First-principles data

Crystal & Case & Theory & Remark & log10 of the net rate per site in s⁻¹ at 150 °C, ignoring competing reactions & log10 of the net rate per site in s⁻¹ at 250 °C, ignoring competing reactions & log10 of the net rate per site in s⁻¹ at 350 °C, ignoring competing reactions & log10 of the net rate per site in s⁻¹ at 450 °C, ignoring competing reactions \\
\hline
amorphous SiO2 surface with 4.1 F atoms per nm² & reaction F* + RuO4 → RuO4F* (bound by one of its O in the place of that F), lateral cell area 1.45 nm², under 10 Pa of gas & transition-state theory on r2SCAN+rVV10 & this method missed its lab check on sticking probabilities; one patch of a glass that a learned potential made; the product can fall back, so it assumes a further step that takes 1 s; the product is barely a minimum; the saddle may be that of another motion; the slab has a lower form; with estimated vibrations & -25.0 & -22.7 & -21.0 & -19.8 \\